DFT results

## Rb4K8SbAsBi2 [Imm2]
HSE06 results
Rb₂K₄SbBi–Rb₂K₄AsBi mixing energy (P6̄m2 endmembers as reference): -0.354 meV/atom